Computed values

When the band of the Si-N stretch of NH2 bonded to Si (2 modes per cell) at the reacting site after the step N-H* + SiPh(OMe)3 → N-SiPh(OMe)2* + MeOH on (0001) face of beta-Si₃N₄ carrying 6.0 NH₂ sites and 6.0 NH sites per nm² (slab model with a cell area of 1.5 nm²) is calculated with r²SCAN+rVV10 (remark: not checked against measurements; the product may have lower forms), the infrared intensity (per cell, field normal to the surface) is 26 km/mol. When an N atom (bonded to 2 C, and to Si of the surface) of intact adsorbed pyridine on Si(111), with one F on each top Si atom (coverage 0.87 per nm²) is calculated with HSE06 ΔSCF on r²SCAN+rVV10 geometries (remark: an idealized termination), the core-level N 1s binding energy (from the vacuum level of the adsorbate-free surface, calibrated to one measured line) is 407.12 eV. We ran r²SCAN+rVV10 on polar Pca2₁ Hf₀.₅Zr₀.₅O₂ containing Be on 3.12% of cation sites together with compensating O-site vacancies on 1.56% of O sites (epitaxially strained to the (001) plane of the polar phase at +2% biaxial strain, in its own lowest-energy orientation, single Zr₁₆Hf₁₅BeO₆₃ SQS) (remark: not checked against measurements) and found that its shortest edge of the pseudocubic cell is 4.985 Å, its middle edge of the pseudocubic cell is 5.139 Å and its longest edge of the pseudocubic cell is 5.349 Å. When a surface Hf atom (bonded to 5 F and 3 O; 2.0 Å below the adsorbate-free surface's top heavy atom) beside intact adsorbed SiMe3(OMe) on fluorinated (1̄11) surface of monoclinic HfO₂ with 18.3 F atoms per nm² (at a coverage of 0.76/nm²) is calculated with r²SCAN+rVV10 (remark: the surface is metastable, as it has a lower form; a bond of the surface opens), the shortest bond length Hf-F is 1.93 Å, the longest bond length Hf-F is 2.45 Å, the shortest bond length Hf-O is 1.98 Å and the longest bond length Hf-O is 2.19 Å. When layered hexagonal AlN co-doped with 12.5 cat% Mg and 4.17 cat% W, held flat (relaxed lattice parameters and positions (zero stress), one Al₄₀Mg₆W₂N₄₈ SQS, no configurational averaging) is calculated with r2SCAN (remark: not checked against measurements), the lattice constant a is 3.335 Å and the lattice constant c is 4.198 Å. We ran HSE06 on a near-interface V_O–H defect in the m-HfO₂(001)/a-SiO₂ stack (d = 0.8 Å from interface 2 into m-HfO₂) (remark: one site in one model; a metastable level; the passivant doesn't stay bonded at the defect; includes a wider rearrangement of the stack; this method missed its lab check) and found that its transition level above valence band of monoclinic HfO2 (+2/+1) is 2.17 eV. We ran LC-ωPBE + transition-state theory with a kT/h prefactor on an O vacancy near the interface of SiO2 on the polar faces of GaN (1.1 Å into the amorphous SiO2 from interface 2, the N face, (000-1), of GaN against SiO2, total charge 0, reaction: Si-Si + a free H atom → Si• + H-Si, or a bridge of H) (remark: one path at one site in one model; not checked against measurements) and found that its log10 of the zero-point-corrected forward rate per second (at 125 °C) is -1.4, its log10 of the zero-point-corrected forward rate per second (at 400 °C) is 4.7, its log10 of the zero-point-corrected reverse rate per second (at 125 °C) is -11.4 and its log10 of the zero-point-corrected reverse rate per second (at 400 °C) is -1.2. We ran LAK on r²SCAN geometries on a Ga atom (bonded to 5 O at 1.85 to 2.00 Å) in Ga₂O₃ (amorphous) (quenched structure 8, no defects) (remark: such values missed their lab check; a learned potential made the glass) and found that its quadrupole coupling C_Q of ⁷¹Ga is -7.5 MHz. We ran ωB97X-D3(BJ) on the saddle point for the gas-phase WF₄I₂ + HI → WF₃I₃ + HF protonolysis reaction (on the singlet surface) and found that its W-F distance (breaking bond) is 2.05 Å, its W-F Mayer bond order (breaking bond) is 0.61, its H-I distance (breaking bond) is 1.74 Å, its H-I Mayer bond order (breaking bond) is 0.71, its W-I distance (forming bond) is 2.89 Å and its W-I Mayer bond order (forming bond) is 0.60. We ran ωB97X-D3(BJ) on the transition state of the gas-phase protolysis W(OH)Br4 + H2O → W(OH)2Br3 + HBr (doublet path) and found that its magnitude of the imaginary frequency is 637 cm-1, its total Hirshfeld charge on the first reactant's atoms is -0.03 e and its net spin population on the first reactant's atoms is 0.99. When a lone silicon adatom on monolayer MoSe₂ is calculated with r²SCAN+rVV10 (remark: functionals disagree on its spin), the distance to the nearest Se atom (at its lowest site) is 2.32 Å, the height above the clean surface's outermost atom (at its lowest site) is 2.30 Å, the Bader charge (at its lowest site) is 0.37 e and the magnitude of its Hirshfeld spin moment (at its lowest site) is 1.26 μB. When a Si atom (in Cl3Si; bonded to 3 Cl, and to Ru of the surface) of the adsorbed product of the step SiCl4 → SiCl3* + Cl* on bare (0001)-oriented ruthenium surface (at a coverage of 0.99/nm²) is calculated with r²SCAN on r²SCAN+rVV10 geometries (remark: the product may have lower forms), the Bader charge of Si (ground state) is 1.96 e, the Bader charge of Si (with the core hole, counting its charge) is 1.17 e and the adsorbate's gain of Bader electrons with the core hole (which overstates the charge transfer) is 1.13. We ran PBEsol + Kubo-Greenwood on randomly distributed substitutional W on Ti sites in TiN (Fm3̄m) (mean over directions with stationary atoms, defect-to-lattice-site ratio 12.0:100, or 24% of the titanium positions) and found that its residual resistivity is 56.7 μΩ cm and its residual resistivity per defect concentration is 4.7 μΩ cm per % of sites. When a surface Ti atom (bonded to 5 O, and to Cl of the adsorbate; 0.8 Å below the adsorbate-free surface's top heavy atom; one of 2 alike) beside reacted SiCl4 (split into Cl3Si (on O and Ti) and Cl (on Ti)) on clean anatase TiO₂(101) surface (at a coverage of 0.86/nm²) is calculated with PBEsol ΔSCF on r²SCAN+rVV10 geometries (remark: its lab check passed, but had no case like this; other products may be lower; less sure for a transition metal in a compound), the core-level Ti 2p3/2 binding-energy shift (relative to the substrate's own line) is -0.17 eV. When the vacancy-tin pair (Va(Ga)–Sn(Ga)) in hexagonal GaN (charge 0, spin 1, about Cs symmetry, nucleus: N with 3 Ga at 1.92 to 1.93 Å, with the most spin, mean of 2 alike) is calculated with r²SCAN on HSE06 geometries, the quadrupole coupling eQVzz/h of ¹⁴N is 3.81 MHz and the net spin on the atom (in its Voronoi cell) is 0.811 electrons. We ran r²SCAN+rVV10//rev-vdW-DF2 on the reaction Ir(CH2CHCHCH2)(Cp)* → Ir(Cp)* + CH2CHCHCH2* on Ir(111) precovered with 5.6 NH per nm² (periodic surface cell of 1.61 square nanometres) (remark: the same calculation in rev-vdW-DF2 missed its lab check on clean surfaces' barriers; the layer has a lower arrangement that the search missed; counts from the reactant's rearranged layer; the top may be too high, as its layer is in a higher form than the reactant's; the search may have missed a lower arrangement of the layer; DFT didn't follow the whole path) and found that its energy of the transition state relative to the gas-phase reactant is 1.27 eV. We ran r²SCAN+rVV10//rev-vdW-DF2 on SiH2I adsorbed on Si-terminated tetragonal WSi2(112) precovered with 6.4 Br per nm² (1.24 nm² cell) (remark: the same calculation in rev-vdW-DF2 missed its lab check on clean surfaces; the surface itself rearranges; the layer rearranges into a higher form than its reference, and a lower one may exist; the layer has a lower arrangement that the search missed) and found that its formation energy (against SiH4(g), HI(g) and H2(g)) is -0.39 eV. When an antimony substitutional on zinc (Sb(Zn)) in zinc-blende ZnTe (total magnetic moment 0 μB for q = +1 and 1 μB for q = 0) is calculated with HSE06, the transition level above valence band (+1/0) is 1.36 eV and the transition level below conduction band (+1/0) is 0.89 eV. When an O vacancy with added 2 H (charge +2; 1.0 Å into the amorphous Al2O3 from the interface; nearest its centre are H at 1.3 Å, O at 1.4 Å and O at 1.8 Å) in a stack of Al₂O₃/Si(001) is calculated with PBEsol on HSE06 geometries (remark: atoms' shifts narrowly missed their lab check; one small model of the interface; includes a wider rearrangement of the stack; the passivant doesn't stay bonded at the defect), the initial-state O 1s binding-energy shift caused by the defect (one atom 1.4 Å from the defect's centre) is 2.71 eV, the initial-state O 1s binding-energy shift caused by the defect (one atom 1.8 Å from the defect's centre) is 0.95 eV, the initial-state Al 2p binding-energy shift caused by the defect (one atom 1.9 Å from the defect's centre) is 0.88 eV, the initial-state Al 2p binding-energy shift caused by the defect (one atom 2.5 Å from the defect's centre) is 0.40 eV, the initial-state Si 2p binding-energy shift caused by the defect (one atom 2.8 Å from the defect's centre) is 0.59 eV and the initial-state O 1s binding-energy shift caused by the defect (one atom 2.9 Å from the defect's centre) is 1.36 eV. We ran HSE06 on the boron-boron pair (B(Si)–B(Si)) in 3C-SiC (3C polytype, charge -1, spin 1/2, about Cs symmetry, nucleus: C with 1 B at 1.67 Å and 2 Si at 1.87 Å, with the most spin) and found that its principal ¹³C hyperfine value (smallest in size) is 16.9 MHz, its principal ¹³C hyperfine value (middle in size) is 17.5 MHz, its principal ¹³C hyperfine value (largest in size) is 178 MHz and its core-polarization part of the isotropic ¹³C hyperfine coupling is -61.4 MHz. We ran HISS on the vacancy-silicon pair (Va(Al)–Si(Al)) in 2H-AlN (spin state with total moment 1 μB for defect charge -1 and 0 μB for defect charge -2, metastable form of the defect at charge -1) (remark: such values missed their lab check) and found that its relaxation energy (charge -1, from the geometry of charge -2) is 0.90 eV, its Huang Rhys factor (charge -1, from the geometry of charge -2) is 14, its effective phonon energy (charge -1, along the -1/-2 configuration coordinate) is 58 meV, its relaxation energy (charge -2, from the geometry of charge -1) is 0.94 eV, its Huang Rhys factor (charge -2, from the geometry of charge -1) is 14 and its effective phonon energy (charge -2, along the -1/-2 configuration coordinate) is 62 meV. We ran rev-vdW-DF2 on AlH3(N(CH3)3) adsorbed on Al-terminated θ-CuAl2(001) precovered with 1.1 hfac per nm² (1.83 nm² cell, hfac: hexafluoroacetylacetonate) and found that its shortest bond from adsorbate Al to surface Cu is 2.56 Å, its shortest bond from adsorbate Al to surface Al is 2.79 Å, its shortest bond from adsorbate H to surface Al is 1.73 Å, its Al-N bond length within the adsorbate is 2.08 Å, its C-N bond length within the adsorbate is 1.49 Å and its longest Al-H bond length within the adsorbate is 1.82 Å. When an O atom (of a hydroxyl; neighbours Ga at 1.89 Å (which has 4 O), Zn at 2.03 Å (4 O), Zn at 2.13 Å (5 O); H at 1.018 Å; 1.02 Å from the defect) at interstitial H (charge +1; as a hydroxyl; nearest metals Ga at 2.2 Å, Zn at 2.4 Å, Zn at 2.4 Å, Zn at 2.5 Å and In at 2.7 Å) in a-InGaZnO₄ (cooling rate 3 K/ps) (convolved with a 1 eV broadening function, energies calibrated on the observed peak of ZnO) is calculated with r²SCAN with a full core hole (remark: such values missed their lab check; a learned potential made the glass), the onset of the O K-edge absorption (where the cross-section reaches 0.25 Mb) is 533.99 eV, the centroid of the O K-edge absorption (over 528 to 548 eV) is 539.97 eV and the peak energy of the O K-edge absorption (the only peak) is 539.3 eV. When TS3, acid (H₃O⁺) hydrolysis of the Si-N bond of Si(NH₂)₃-NH₂ (SiN_x cluster), aq. (1 further explicit water, etchant at 1 mol/L, associative path; at this point: Si-N breaks) is calculated with B3LYP-D4/C-PCM, the Si-N distance (bond to the leaving group) is 2.819 Å and the magnitude of the imaginary frequency is 114 cm-1. We ran RPBE ΔSCF on r²SCAN+rVV10 geometries on a surface Co atom (bonded to 9 Co, and to N of the adsorbate; 0.2 Å above the adsorbate-free surface's top heavy atom; one of 3 alike) beside adsorbed atomic N on bare (0001)-oriented cobalt surface (at a coverage of 1.19/nm²) (remark: about the mean of a spin-split line) and found that its core-level Co 2p3/2 binding-energy shift (relative to the substrate's own line) is 0.04 eV. When the decomposition of Si₂Cl₆* into SiCl₂SiCl₃* and Cl* over Si-terminated C54 TiSi₂(111) with N(CH₃)₂ preadsorbed at 3.7 × 10¹⁴ cm⁻² (periodic surface cell of 1.36 square nanometres) is calculated with optB88-vdW//rev-vdW-DF2 (remark: the same calculation in rev-vdW-DF2 missed its lab check on clean surfaces' barriers; the barrier may be too low, as DFT didn't follow the whole path), the activation barrier from the adsorbed reactant is 0.79 eV and the energy of the transition state relative to the gas-phase reactant is 0.10 eV. We ran ωB97M-V/C-PCM//B3LYP-D4 on the aqueous cleavage of the Zr-O bond of ZrF3-OSi(OH)3 (a cluster model of a silicate of Zr) by HCl (3 further explicit waters, etchant at 1 mol/L, its parts already together, a path on which the metal first binds the new group) (remark: this method missed its lab check; the change with temperature is unreliable; the metal has fewer neighbors than in many solids, so may react far more easily than its film; the metal may hold too few waters; ωB97M-V's barriers on metals are below measured ones; forms with a further bridge, which can be much lower, were left out) and found that its log10 of the Eyring rate per bond in s⁻¹ (80 °C, 1 mol/L of preassociated etchant) is 7.1. We ran r²SCAN ΔSCF on r²SCAN+rVV10 geometries on a surface As atom (bonded to H and 3 Ga; 0.4 Å below the adsorbate-free surface's top heavy atom) beside the adsorbed product of the step MeOH → OMe* + H* (MeOH dissociates at a bond to H) on clean GaAs(110) (at a coverage of 0.74/nm²) (remark: its lab check passed, but had no case like this; the product may have lower forms) and found that its core-level As 3d5/2 binding-energy shift (relative to the substrate's own line) is 0.65 eV, its initial-state part of the As 3d5/2 shift (relative to the substrate's own line) is 0.25 eV and its final-state (screening) part of the As 3d5/2 shift (relative to the substrate's own line) is 0.40 eV. We ran ωB97M-V/SMD//B3LYP-D4 on the second transition state in the aqueous cleavage of the In-P bond of In(OH)2(H2O)-PH2 (a cluster model of InP) by OH⁻ (2 further explicit waters, etchant at 1 mol/L, hydrolysis; at this point: H transfer) and found that its In-P Wiberg bond order (bond to the leaving group) is 0.03, its intrinsic atomic orbital charge on the central In is 1.56 e and its intrinsic atomic orbital charge on the leaving P is -0.46 e. When the conversion of adsorbed Si₂H₆ to adsorbed SiH₃SiH₂ plus adsorbed hydrogen on Rh(111) covered beforehand by 1.3 hfac per nm² (1.57 nm² cell, hfac: hexafluoroacetylacetonate) is calculated with optB88-vdW//rev-vdW-DF2 (remark: not checked against measurements; it may split as it lands), the reaction energy (each species adsorbed separately) is -2.74 eV. We ran r2SCAN on an O vacancy near the interface of Hf0.5Zr0.5O2/SiO2 on Si(001) (0.9 Å into the amorphous SiO2 from interface 2, the first interface of SiO2 with Hf0.5Zr0.5O2, at a site bonded to 1 Si + 1 Zr, Fermi level at the VBM of Si, against O2 molecules) (remark: one site in one model; not checked against measurements) and found that its formation energy (charge +1) is 6.34 eV and its formation energy (charge 0) is 6.13 eV. When interstitial H in amorphous Sn-Zn oxide (Sn:Zn = 2:1) is calculated with DD-PBE0 (remark: a learned potential made the glass; not checked against measurements), the standard deviation over sites of the transition level (+1/-1, counting only the hydride at -1) is 0.22 eV.